Calculated properties

According to DFT (LDA), SiGe2N4 [P2_1/m] (+2% biaxial strain in the (010) plane) has a me* of 0.35 mₑ.

At the revPBE level, CuGaC2O6 [R-3] (remark: doubtful: it includes the strain energy of another functional's geometry) shows a formation enthalpy of -1.19 eV per atom.